DFT results

Crystal  Space group  Theory  Theoretical band gap [eV]
ZnCu₂SiTe₃S  Cm, no. 8  r²SCAN  0.6